Relaxed structures from a DFT study of gaseous Ni(dmae)2; name: bis(2-dimethylaminoethoxo)nickel

They can include metastable forms and fragments. An ion may have rearranged or come apart. Learned potentials proposed many of the starting structures.

The neutral form of Ni(dmae)2 (8 C, 20 H, 2 N, 1 Ni and 2 O atoms, singlet), relaxed in ωB97X-D3(BJ):
33
pbc="F F F"
Ni -0.035 -0.138 0.022
O 1.002 -0.629 -1.42
C 2.356 -0.595 -1.11
C 2.531 -1.056 0.331
N 1.535 -0.329 1.16
C 1.244 -1.052 2.408
C 1.988 1.037 1.48
H 2.795 0.422 -1.234
H 2.939 -1.262 -1.776
H 2.28 -2.125 0.39
H 3.552 -0.91 0.734
H 0.452 -0.516 2.945
H 2.154 -1.13 3.031
H 0.883 -2.06 2.166
H 2.216 1.579 0.553
H 1.174 1.553 2.005
H 2.893 1.008 2.114
O -1.061 0.393 1.458
C -2.259 0.968 1.048
C -2.744 0.237 -0.197
N -1.59 0.116 -1.126
C -1.359 1.368 -1.869
C -1.779 -0.99 -2.077
H -3.034 0.89 1.837
H -2.155 2.055 0.828
H -3.035 -0.785 0.087
H -3.6 0.721 -0.703
H -2.215 1.59 -2.532
H -0.442 1.25 -2.462
H -1.225 2.199 -1.165
H -0.872 -1.084 -2.686
H -1.927 -1.925 -1.521
H -2.661 -0.802 -2.717

The cation of Ni(dmae)2 (8 C, 20 H, 2 N, 1 Ni and 2 O atoms, charge +1, doublet), relaxed in ωB97X-D3(BJ):
33
pbc="F F F"
Ni -0.018 -0.106 0.001
O -0.068 -0.013 -1.742
C 1.183 -0.102 -2.401
C 2.113 -0.897 -1.508
N 1.893 -0.419 -0.11
C 2.383 -1.419 0.865
C 2.561 0.883 0.133
H 1.57 0.913 -2.603
H 1.048 -0.6 -3.375
H 1.83 -1.959 -1.534
H 3.178 -0.811 -1.779
H 1.846 -2.365 0.72
H 2.201 -1.051 1.88
H 3.462 -1.584 0.71
H 3.651 0.769 0.029
H 2.32 1.216 1.151
H 2.205 1.63 -0.587
O 0.065 -0.003 1.741
C -1.14 0.348 2.399
C -2.286 -0.106 1.519
N -1.924 0.242 0.112
C -2.724 -0.555 -0.845
C -2.117 1.688 -0.16
H -1.176 -0.147 3.382
H -1.162 1.437 2.579
H -3.26 0.337 1.784
H -2.376 -1.201 1.567
H -2.535 -1.624 -0.679
H -2.432 -0.29 -1.867
H -3.795 -0.346 -0.69
H -1.784 1.9 -1.183
H -3.183 1.947 -0.056
H -1.529 2.287 0.547

The anion of Ni(dmae)2 (8 C, 20 H, 2 N, 1 Ni and 2 O atoms, charge -1, doublet), relaxed in ωB97X-D3(BJ):
33
pbc="F F F"
Ni -0.029 -0.116 0.018
O 1.201 -0.599 -1.515
C 2.498 -0.607 -1.09
C 2.627 -1.088 0.371
N 1.707 -0.354 1.242
C 1.367 -1.056 2.468
C 2.148 1.003 1.531
H 2.997 0.399 -1.164
H 3.158 -1.288 -1.692
H 2.324 -2.146 0.403
H 3.678 -1.015 0.741
H 0.548 -0.517 2.966
H 2.241 -1.146 3.155
H 1.005 -2.065 2.222
H 2.351 1.536 0.593
H 1.339 1.529 2.058
H 3.072 1.01 2.155
O -1.215 0.534 1.524
C -2.393 1.007 1.024
C -2.848 0.227 -0.228
N -1.762 0.138 -1.207
C -1.533 1.383 -1.925
C -1.893 -0.974 -2.134
H -3.246 0.936 1.751
H -2.354 2.098 0.75
H -3.082 -0.802 0.086
H -3.766 0.671 -0.683
H -2.391 1.638 -2.59
H -0.616 1.277 -2.524
H -1.383 2.203 -1.21
H -0.958 -1.065 -2.706
H -2.033 -1.906 -1.567
H -2.756 -0.842 -2.827

The neutral form of Ni(dmae) (4 C, 10 H, 1 N, 1 Ni and 1 O atoms, doublet), relaxed in ωB97X-D3(BJ):
17
pbc="F F F"
Ni -1.788 0.967 0.647
O -1.64 1.643 -1.079
C -0.536 1.027 -1.644
C 0.519 0.647 -0.587
N -0.088 -0.12 0.54
C -0.402 -1.496 0.126
C 0.812 -0.138 1.698
H -0.018 1.691 -2.37
H -0.807 0.112 -2.222
H 1.357 0.067 -1.025
H 0.924 1.573 -0.154
H 0.518 -2.041 -0.163
H -0.885 -2.03 0.957
H -1.09 -1.479 -0.728
H 1.77 -0.634 1.454
H 1.018 0.892 2.022
H 0.337 -0.682 2.528

The cation of Ni(dmae) (4 C, 10 H, 1 N, 1 Ni and 1 O atoms, charge +1, triplet), relaxed in ωB97X-D3(BJ):
17
pbc="F F F"
Ni -1.758 0.944 0.628
O -1.644 1.544 -1.004
C -0.489 1.033 -1.652
C 0.558 0.629 -0.611
N -0.09 -0.116 0.519
C -0.412 -1.509 0.121
C 0.784 -0.117 1.714
H -0.072 1.805 -2.319
H -0.793 0.182 -2.287
H 1.366 0.02 -1.05
H 1.005 1.536 -0.18
H 0.515 -2.059 -0.11
H -0.929 -2.019 0.946
H -1.059 -1.511 -0.766
H 1.741 -0.614 1.486
H 0.987 0.915 2.031
H 0.29 -0.661 2.532

The anion of Ni(dmae) (4 C, 10 H, 1 N, 1 Ni and 1 O atoms, charge -1, triplet), relaxed in ωB97X-D3(BJ):
17
pbc="F F F"
Ni -1.893 0.983 0.759
O -1.644 1.53 -1.098
C -0.51 0.998 -1.647
C 0.542 0.659 -0.578
N -0.056 -0.114 0.523
C -0.416 -1.466 0.107
C 0.815 -0.152 1.689
H -0.004 1.694 -2.365
H -0.703 0.071 -2.251
H 1.413 0.113 -1.01
H 0.906 1.602 -0.14
H 0.479 -2.047 -0.208
H -0.907 -1.984 0.944
H -1.128 -1.421 -0.728
H 1.776 -0.668 1.469
H 1.025 0.875 2.023
H 0.306 -0.675 2.512
